Simulation summary

Calculations on an Ag atom occupying a Nb lattice site in Nb₃S₄ (P6₃/m) (1 in every 12 substituted) with r²SCAN yield a substitution energy of 3.09 eV.
With r²SCAN, we obtain for a W atom occupying an In lattice site (6-fold site) in In₃S₄ (I4₁/amd) (1 in every 12 substituted) a substitution energy of 0.70 eV.
Calculations on a Li atom occupying a Sn lattice site in IrSn₂ (Fm3̄m) (1 in every 16 substituted) with rev-vdW-DF2 (remark: doubtful: it includes the strain energy of another functional's geometry) yield a substitution energy of 0.03 eV.
With LDA, we obtain for a Br atom occupying a S lattice site (site 2 of 2) in Y₄CSeS₂ (P2/m) (1 in every 8 substituted) (remark: doubtful: it includes the strain energy of another functional's geometry) a substitution energy of 0.80 eV.
With r2SCAN+SOC, we obtain for a Zn atom occupying an Al lattice site in Pt₂PdAl (P4/mbm) (1 in every 8 substituted) a substitution energy of 1.24 eV.
Calculations on a Br atom occupying a S lattice site (site 2 of 3) in orthorhombic Cu₂CdGeS₄ (1 in every 16 substituted) with MACE-MPA-0 (machine-learned potential) yield a substitution energy of 0.40 eV.
With HSE, we obtain for a Pb atom occupying an Al lattice site in Ga₂AlPAs₂ (C2) (1 in every 6 substituted) (remark: doubtful: it includes the strain energy of another functional's geometry) a substitution energy of 2.67 eV.
With SevenNet-0 (machine-learned potential), we obtain for an In atom occupying an Al lattice site in γ-TiAl (P4/mmm) (1 in every 16 substituted) a substitution energy of 0.59 eV.